Computed values

| compound | functional | result |
|---|---|---|
| Fm-3m Ag(100) on F-43m BeTe(100), fit 2 | r2SCAN+rVV10 | shortest distance across the interface 2.52 Å; interface dipole (ID) -1.09 eV |
| NaCl (100) (Fm-3m) with an YGe (001) (Cmcm) overlayer | r2SCAN+rVV10 | shortest distance across the interface 2.81 Å; interface dipole (ID) 1.22 eV |
| BeS (100) (F-43m) with a CrB (111) (Cmcm) overlayer, lattice match 2 | r2SCAN+rVV10 | shortest distance across the interface 1.85 Å; interface dipole (ID) 0.532 eV |
| SrHfO3 (010) (Pnma) with a Ni3Sn4 (001) (C2/m) overlayer | r2SCAN+rVV10 | shortest distance across the interface 2.06 Å; interface dipole (ID) 1.50 eV |
| Pnnm NiSb2(110) on F-43m BAs(110) | r2SCAN+rVV10 | shortest distance across the interface 2.12 Å; interface dipole (ID) -0.378 eV |
| CaTiO3 (001) (Pnma) with a Co2FeAl (110) (Fm-3m) overlayer | r2SCAN+rVV10 | shortest distance across the interface 1.91 Å; interface dipole (ID) 1.14 eV |
| SnO2 (100) (P4_2/mnm) with a V3Sn (100) (Pm-3n) overlayer | r2SCAN+rVV10 | shortest distance across the interface 1.75 Å; interface dipole (ID) -2.34 eV |
| P-6m2 MoC(10-10) on P42/mnm MgSb2O6(100) | r2SCAN+rVV10 | shortest distance across the interface 1.29 Å; interface dipole (ID) -0.931 eV |
| YPO4 (100) (I4_1/amd) with an Ag (100) (Fm-3m) overlayer, lattice match 2 | r2SCAN+rVV10 | shortest distance across the interface 2.31 Å; interface dipole (ID) 0.0816 eV |
| CsCl (110) (Pm-3m) with a Ti2Se (010) (Pnnm) overlayer | r2SCAN+rVV10 | shortest distance across the interface 2.51 Å |
| CdF2 (111) (Fm-3m) with a TmMg (111) (Pm-3m) overlayer, lattice match 3 | r2SCAN+rVV10 | shortest distance across the interface 1.85 Å; interface dipole (ID) -0.719 eV |
| SrZrO3 (010) (Pnma) with an Al (100) (Fm-3m) overlayer | r2SCAN+rVV10 | shortest distance across the interface 1.84 Å; interface dipole (ID) 1.82 eV |